formula  symmetry  case  functional  remark  formation enthalpy [eV per atom]
V5Sn  Cmmm  -  DFT (LDA)  doubtful: it includes the strain energy of another functional's geometry  0.00
Hf5TiRh8In2  P2/m  -  PET-OMAD-S (machine-learned potential)  -  -0.80
Ag4Hg2SiGeS8  #6  -  WC  doubtful: it includes the strain energy of another functional's geometry  -0.28
ScTi2Zn6  #191  -  r2SCAN+rVV10  -  -0.27
tantalum(IV) telluride (TaTe2)  #160  -  rVV10  -  -0.24
Sn4S4Te3Se  #6  -  r2SCAN+D3(BJ)  -  -0.36
Cd6Te4SSe  Cm  -  DFT-PBEsol  -  -0.43
Pt3Se4Te2  #8  -  HSE06+D3(BJ)  doubtful: it includes the strain energy of another functional's geometry  -0.45
AlGeP  P3m1  -  DFT-r2SCAN  -  -0.43
Hf3TaNi2  Fmm2  -  SevenNet-l3i5 (machine-learned potential)  -  -0.33
Hf3Cr3As2P  #174  -  r2SCAN+rVV10  -  -0.69
VOF3  Cmc21  sheet, 1 layer  r2SCAN+D3(BJ)  -  -2.78